Computed values

[r2SCAN+rVV10 with HSE06 band edges] tetragonal MgF₂ (100) deposited on orthorhombic GeSe (100): valence offset (film less substrate) = -6.60 eV, conduction offset (film less substrate) = 1.70 eV
[r2SCAN+rVV10 with HSE06 band edges] tetragonal Cu₂ZnSiTe₄ (103) deposited on monoclinic Ba₂TiO₄ (010): valence offset (film less substrate) = 2.69 eV, conduction offset (film less substrate) = -2.19 eV
[r2SCAN+rVV10 with HSE06 band edges] hexagonal InGaO₃ (112̄0) deposited on tetragonal Cu₂CdGeSe₄ (001): valence offset (film less substrate) = -1.99 eV, conduction offset (film less substrate) = 0.476 eV
[r2SCAN+rVV10 with HSE06 band edges] tetragonal CaWO₄ (001) deposited on TiO₂ (112) (I4₁/amd): valence offset (film less substrate) = -0.735 eV, conduction offset (film less substrate) = 1.25 eV
[r2SCAN+rVV10 with HSE06 band edges] orthorhombic BiTaO₄ (010) deposited on cubic ZnAl₂O₄ (111): valence offset (film less substrate) = 0.343 eV, conduction offset (film less substrate) = -1.48 eV
[r2SCAN+rVV10 with HSE06 band edges] tetragonal AlInAs₂ (001) [zincblende (100)] deposited on tetragonal PrOBr (001) (remark: 4f levels left out): valence offset (film less substrate) = 3.04 eV, conduction offset (film less substrate) = -0.937 eV
[r2SCAN+rVV10 with HSE06 band edges] R-3 In6WO12(11-20) on Fm-3m BaS(100): valence offset (film less substrate) = -1.13 eV, conduction offset (film less substrate) = -0.474 eV
[r2SCAN+rVV10 with HSE06 band edges] trigonal MgBr₂ (0001) deposited on rhombohedral NaBiO₃ (0001): valence offset (film less substrate) = -0.568 eV, conduction offset (film less substrate) = 2.26 eV
[r2SCAN+rVV10 with HSE06 band edges] P63/mmc WS2(0001) on P63/mmc MoTe2(0001): valence offset (film less substrate) = -0.0911 eV, conduction offset (film less substrate) = 0.204 eV
[r2SCAN+rVV10 with HSE06 band edges] Fm-3m PbS(111) on R-3c Al2O3(0001): valence offset (film less substrate) = 3.93 eV, conduction offset (film less substrate) = -3.83 eV
[r2SCAN+rVV10 with HSE06 band edges] Pm-3m SrTiO3(100) on C2221 Y3TaO7(010): valence offset (film less substrate) = 0.117 eV, conduction offset (film less substrate) = -1.61 eV
[r2SCAN+rVV10 with HSE06 band edges] P-3m1 SrMg2N2(0001) on R-3 Ba2BiSbO6(0001): valence offset (film less substrate) = 1.25 eV, conduction offset (film less substrate) = 1.49 eV
[r2SCAN+rVV10 with HSE06 band edges] orthorhombic CaZrO₃ (010) deposited on cubic Si (110): valence offset (film less substrate) = -3.72 eV, conduction offset (film less substrate) = 0.802 eV
[r2SCAN+rVV10 with HSE06 band edges] Fm-3m SrO(100) on I4/mmm SrO2(001): valence offset (film less substrate) = 0.460 eV, conduction offset (film less substrate) = 0.530 eV
[r2SCAN+rVV10 with HSE06 band edges] I4/mmm PbF4(001) on P21/c Ag2SiS3(001): valence offset (film less substrate) = -2.80 eV, conduction offset (film less substrate) = -1.55 eV
[r2SCAN+rVV10 with HSE06 band edges] cubic La₂O₃ (110) deposited on cubic CdS (110): valence offset (film less substrate) = -0.929 eV, conduction offset (film less substrate) = 1.87 eV
[r2SCAN+rVV10 with HSE06 band edges] cubic KZnF₃ (100) deposited on tetragonal K₂HgO₂ (001): valence offset (film less substrate) = -0.804 eV, conduction offset (film less substrate) = 2.29 eV
[r2SCAN+rVV10 with HSE06 band edges] cubic Ge (111) deposited on cubic Li₂S (111): valence offset (film less substrate) = 1.33 eV, conduction offset (film less substrate) = -2.32 eV
[r2SCAN+rVV10 with HSE06 band edges] cubic BaO (100) deposited on tetragonal SrS₂ (001): valence offset (film less substrate) = 1.24 eV, conduction offset (film less substrate) = 2.09 eV
[r2SCAN+rVV10 with HSE06 band edges] cubic BaS (100) deposited on cubic SnTe (100), coincidence cell 2: valence offset (film less substrate) = -1.69 eV, conduction offset (film less substrate) = 1.12 eV
[r2SCAN+rVV10 with HSE06 band edges] Fm-3m BaO(100) on I4/mmm Ca4P2O(001): valence offset (film less substrate) = -2.18 eV, conduction offset (film less substrate) = -0.987 eV
[r2SCAN+rVV10 with HSE06 band edges] cubic KF (100) deposited on rhombohedral RbHoSe₂ (101̄4) (remark: 4f levels left out): valence offset (film less substrate) = -4.58 eV, conduction offset (film less substrate) = 1.25 eV
[r2SCAN+rVV10 with HSE06 band edges] cubic Mg₂Si (111) deposited on monoclinic NiPS₃ (001): valence offset (film less substrate) = 1.99 eV, conduction offset (film less substrate) = -0.469 eV
[r2SCAN+rVV10 with HSE06 band edges] F-43m CdSe(110) on I-42d AgGaS2(101): valence offset (film less substrate) = 0.120 eV, conduction offset (film less substrate) = -0.761 eV